DFT results

crystal; space group; case; theory; remark; result
Zr2As3PS12; Pm; -; DFT (PBE); -; "volumetric mass density 2.695 g/cm³; mean NN distance 2.186 Å; lattice parameter a 7.146 Å; b lattice parameter 9.626 Å; c 7.374 Å; angle between the a and c axes of the conventional cell 91.56 degrees"
wurtzite InP; P63mc, hexagonal; neutral In self-interstitial (In_i), 36-atom cell, In-rich; SevenNet-l3i5+D3(BJ) (machine-learned potential); -; E_f 1.81 eV
Bi3Sb3Se2STe6; Cm, monoclinic; -; PBE+D3(BJ); -; ΔE_mix vs. R3m BiSbSeTe2 and R3m BiSbSTe2 2.585 meV per atom
BaSrPI; R3m, rhombohedral; (11-20)-oriented surface, 4.6 Å film; HSE06@PBE; -; calculated E_g^dir 1.981 eV
FeNiPt2; P4/mmm, tetragonal; -; PET-OMat-S (machine-learned potential); doubtful: the cell and its end members may not have kept one structure; ΔE_mix vs. Pm-3m FeNi3 and Pm-3m FePt3 -44.78 meV per atom
BiInSb2Te6; Cm, monoclinic; freestanding sheet, 1 layer; PBE+D3(BJ); -; energy of cleavage 0.46 J/m^2
MgMnO2; C2/m, monoclinic; -; HSE06 hybrid DFT; -; "calculated widest band gap in the vicinity of the Fermi level 3.601 eV; calculated energy separation between the highest filled and lowest empty states 3.601 eV; largest atomic spin magnetic moment 4.533 μB"
LiMg2Ag; Fm-3m, cubic; -; DFT (PBE); -; cell volume per atom 18.6 Å³/atom
ordered W0.5Mo0.5Se2; -; W-site Ta (Ta_W) in a sheet, 1 in 6; PET-OMat-S (machine-learned potential); -; substitution energy E_sub -0.92 eV
TlAuP2; R3m; -; DFT (PBEsol); -; cell volume per atom 23.6 Å³/atom
AlSe; C2/m, monoclinic; freestanding sheet, 2 layers; r2SCAN+D3(BJ); -; energy of cleavage 0.24 J/m^2
ZrVTe8; P422, tetragonal; -; TPSS; -; "density of electronic states g(E) within roughly 0.4 eV on either side of the Fermi level 0.338 states/eV per atom; spin polarization near E_F 6.97 %; largest atomic spin magnetic moment 0.831 μB"